First-principles data

- amorphous Si3N4 with 4.3 NH2 and 4.3 NH per nm², reaction [C2F3O2]* + MoCl5 → Cl* + [C2F3O2]MoCl4 at a full inhibitor layer of CF3COOH (bound by CF3COOH + NH2* → C2O2F3* + NH3; 3.4 per nm²), 1.16 nm² cell: HSE06-D3(BJ)//r2SCAN+rVV10 (remark: not checked against measurements; its edge-sharing tetrahedra may be unusually reactive; one patch of a glass that a learned potential made; the slab has a lower form) saddle-point energy relative to the isolated reactants 1.59 eV, ETS − EIS, with the adsorbed state as initial state (IS) 2.23 eV, energy change of reaction from isolated reactants to adsorbed products -0.24 eV, reaction energy from the separated reactants to the separated products 0.32 eV
- amorphous HfO2 surface bearing 6.7 OH groups per nm², reaction O-H* + Hf(MeCp)2Me(OMe) → O-Hf(MeCp)2(OMe)* + CH4 (Hf(MeCp)2Me(OMe) = methoxo(methyl)bis(methylcyclopentadienyl)hafnium) at a full inhibitor layer of trimethoxy(propyl)silane (bound by Si(nPr)(OMe)3 + H* → SiC5H13O2* + CH4O; 2.5 per nm²), less one molecule per cell,, lateral cell area: 1.19 nm²: rev-vdW-DF2//r2SCAN+rVV10 (remark: not checked against measurements; a spectator ligand has slipped on or left its metal; one patch of a glass that a learned potential made) saddle-point energy relative to the isolated reactants 1.08 eV, ETS − EIS, with the adsorbed state as initial state (IS) 2.05 eV, ΔETS = ETS(with inhibitor) − ETS(without inhibitor), best site on each surface 1.48 eV
- methylated amorphous SiO2 as a model for SiOCH, with 2.8 Si–CH3 nm⁻² and 1.4 OH nm⁻², reaction O-H* + Ru(dmpd)2 → O-Ru(dmpd)* + Hdmpd (Ru(dmpd)2 = bis(2,4-dimethylpentadienyl)ruthenium) at a full inhibitor layer of (dimethylamino)trimethylsilane (bound by SiMe3(NMe2) + H* → SiC3H9* + C2H7N; 0.7 per nm²), lateral cell area: 1.45 nm²: r2SCAN+rVV10 (remark: not checked against measurements; one patch of a glass that a learned potential made; the slab may have a lower form) saddle-point energy relative to the isolated reactants 0.97 eV, ETS − EIS, with the adsorbed state as initial state (IS) 1.64 eV, ΔETS = ETS(with inhibitor) − ETS(without inhibitor), best site on each surface 0.55 eV, energy change of reaction from isolated reactants to adsorbed products 0.30 eV, reaction energy from the separated reactants to the separated products 1.33 eV
- bare W(110) surface, reaction [C5H7O2]* + MoOCl4 → Cl* + [C5H7O2]MoOCl3* at a full inhibitor layer of acetylacetone (enol) (bound by Hacac → C5H7O2* + ½ H2; 2.7 per nm²), lateral cell area: 1.48 nm²: r2SCAN+rVV10 (remark: not checked against measurements; other bonds change too; the top may be a constrained point on the way into the layer) saddle-point energy relative to the isolated reactants -1.25 eV
- bare Ru(0001) surface, reaction Hf(NMe2)4 → Hf(NMe2)3* + NMe2* (Hf(NMe2)4 = tetrakis(dimethylamido)hafnium) at a full inhibitor layer of C6H6 (bound by C6H6 → C6H6*; 2.5 per nm²), less one molecule per cell,, lateral cell area: 1.57 nm²: optB88-vdW//r2SCAN+rVV10 (remark: not checked against measurements; the inhibitors move aside, over an unknown barrier) saddle-point energy relative to the isolated reactants -0.52 eV, ETS − EIS, with the adsorbed state as initial state (IS) 0.43 eV, ΔETS = ETS(with inhibitor) − ETS(without inhibitor), best site on each surface 2.04 eV, energy change of reaction from isolated reactants to adsorbed products -0.97 eV
- TiN(111) with a full monolayer of O at the next-layer N lattice sites and 1/3 ML H bonded to O, reaction O-H* + MoOCl4 → O-MoCl4(OH)*, lateral cell area: 0.93 nm²: RPBE//r2SCAN+rVV10 (remark: r2SCAN+rVV10 missed its lab check on barriers) saddle-point energy relative to the isolated reactants -0.17 eV
- bare Mo(110) surface, reaction MoO2(acac)2 → C10H13MoO6* + H* (by C-H scission; MoO2(acac)2 = bis(acetylacetonato)dioxomolybdenum) at a full inhibitor layer of acetylacetone (enol) (bound by Hacac → C5H7O2* + ½ H2; 3.3 per nm²), less one molecule per cell,, lateral cell area: 1.54 nm²: optB88-vdW//r2SCAN+rVV10 (remark: not checked against measurements; the inhibitors move aside, over an unknown barrier) saddle-point energy relative to the isolated reactants -1.71 eV, ETS − EIS, with the adsorbed state as initial state (IS) 0.72 eV, ΔETS = ETS(with inhibitor) − ETS(without inhibitor), best site on each surface 4.03 eV, energy change of reaction from isolated reactants to adsorbed products -2.40 eV
- bare Cu(111) surface, reaction [C6H5S]* + HfCl4 → Cl* + [C6H5S]HfCl3 at a full inhibitor layer of benzenethiol (bound by PhSH → C6H5S* + ½ H2; 5.4 per nm²), less one molecule per cell,, lateral cell area: 1.48 nm²: optB88-vdW//r2SCAN+rVV10 (remark: not checked against measurements; from a constrained structure, not a true saddle; the products lie above the transition state; the top may be a constrained point on the way into the layer) saddle-point energy relative to the isolated reactants 0.69 eV
- disordered RuO2/Ru(0001) with 3.8 OH nm⁻², a stand-in for ruthenium's native oxide, reaction O-H* + SiMe2(NMe2)2 → O-SiMe2(NMe2)* + HNMe2 (SiMe2(NMe2)2 = bis(dimethylamino)dimethylsilane), lateral cell area: 1.57 nm²: optB88-vdW//r2SCAN+rVV10 (remark: r2SCAN+rVV10 missed its lab check on barriers; a higher saddle may lie on the way; its electronic state is in doubt; one patch of a glass that a learned potential made) saddle-point energy relative to the isolated reactants -1.09 eV
- hydroxylated m-ZrO2(-111) slab carrying 4.5 bridging OH per nm², reaction O-H* + MoCp2H2 → O-MoH(C5H5)2* + H2 (MoCp2H2 = bis(cyclopentadienyl)dihydridomolybdenum), lateral cell area: 1.33 nm²: ωB97M-V//r2SCAN+rVV10 (remark: r2SCAN+rVV10 missed its lab check on barriers) saddle-point energy relative to the isolated reactants 1.09 eV
- amorphous Ta2O5 surface bearing 4.7 OH groups per nm², reaction O-H* + HfCl4 → O-HfCl3* + HCl at a full inhibitor layer of bis(dimethylamino)dimethylsilane (bound by SiMe2(NMe2)2 + H* → SiC4H12N* + C2H7N; 3.1 per nm²), lateral cell area: 1.27 nm²: ωB97M-V//r2SCAN+rVV10 (remark: not checked against measurements; an unconfirmed saddle; one patch of a glass that a learned potential made; the slab has a lower form) saddle-point energy relative to the isolated reactants 0.59 eV, ETS − EIS, with the adsorbed state as initial state (IS) 1.07 eV, ΔETS = ETS(with inhibitor) − ETS(without inhibitor), best site on each surface 1.96 eV
- amorphous MgAl2O4 network, reaction Mg-O + H2O → Mg-OH + H-O of one molecule with one Mg-O bond, one representative site: d(Mg–O) = 2.2 Å, attacked Mg neighbors 5 O, leaving O neighbors 2 Al + 2 Mg, ∠Mg–O–X = 90°, 95°, 106° from this bond: PBE0-D3(BJ) on r2SCAN+rVV10 geometries (remark: barely checked against measurements; a learned potential made the glass; other bonds change too; probably about 0.2 eV too low, to judge by coupled cluster on molecules; the search is unsure in glasses with a metal) TS energy (relative to the isolated molecule and bare glass) 1.15 eV, ΔE‡ relative to the molecule's lowest minimum beside the bond 0.32 eV
- bare Pt(111), reaction HfCp2Me2 → C12H15Hf* + H* (by C-H scission; HfCp2Me2 = bis(cyclopentadienyl)dimethylhafnium), 1.07 nm² cell: rev-vdW-DF2//r2SCAN+rVV10 (remark: r2SCAN+rVV10 missed its lab check on barriers; its electronic state is in doubt) saddle-point energy relative to the isolated reactants -1.35 eV
- amorphous SiBCN (hydrogen content 8 at.%, cell composition Si28B24N54C8H10), reaction B-C + NH3 → B-NH2 + H-C of one molecule with one B-C bond, minimum encountered when sampling such bonds: rev-vdW-DF2 on r2SCAN+rVV10 geometries (remark: barely checked against measurements; the glass is a bond-switching model; this glass's gap and easiest reactions may be those of defects; probably about 0.2 eV too low, to judge by coupled cluster on molecules) TS energy (relative to the isolated molecule and bare glass) 0.04 eV
- SiN:H (amorphous, H content 20 at.%, model Si44N62H26), reaction Si-H + HBr → Si-Br + H2 of one molecule with one Si-H bond, for one reaction site picked to give a low-energy product, where H bonded to 1 Si is displaced from Si bonded to 1 H and 3 N, breaking a 1.48 Å bond: r2SCAN on r2SCAN+rVV10 geometries (remark: barely checked against measurements; the glass is a bond-switching model; probably about 0.2 eV too low, to judge by coupled cluster on molecules) TS energy (relative to the isolated molecule and bare glass) 1.24 eV, ΔE‡ relative to the molecule's lowest minimum beside the bond 1.63 eV
- amorphous SiCN:H with a hydrogen content of 39 at.% (simulation cell Si36N22C28H54), reaction Si-N + H2S → Si-SH + H-N of one molecule with one Si-N bond, 3-bond average, typical sites: PBE0-D3(BJ) on r2SCAN+rVV10 geometries (remark: barely checked against measurements; the glass is a bond-switching model; probably about 0.2 eV too low, to judge by coupled cluster on molecules; many such bonds gave no path; at some sites the attacked bond doesn't fully break; at some sites it includes a lasting rearrangement of the glass) TS energy (relative to the isolated molecule and bare glass) 1.45 eV
- amorphous Al2O3 surface bearing 7.2 OH groups per nm², reaction O-H* + MoO2Cl2 → O-MoO2Cl* + HCl at a full inhibitor layer of isopropanol (bound by iPrOH + OH* → C3H7O* + H2O; 3.6 per nm²), less one molecule per cell,, lateral cell area: 1.11 nm²: HSE06-D3(BJ)//r2SCAN+rVV10 (remark: not checked against measurements; one patch of a glass that a learned potential made; the slab has a lower form) saddle-point energy relative to the isolated reactants -0.24 eV, ETS − EIS, with the adsorbed state as initial state (IS) 1.08 eV, energy change of reaction from isolated reactants to adsorbed products -0.66 eV, reaction energy from the separated reactants to the separated products -0.44 eV
- amorphous HfSiO4 network, reaction Si-O + H2O → Si-OH + H-O of one molecule with one Si-O bond, 3-bond average, typical sites: rev-vdW-DF2 on r2SCAN+rVV10 geometries (remark: barely checked against measurements; a learned potential made the glass; probably about 0.2 eV too low, to judge by coupled cluster on molecules; the search is unsure in glasses with a metal; at some sites the attacked bond doesn't fully break) TS energy (relative to the isolated molecule and bare glass) 1.35 eV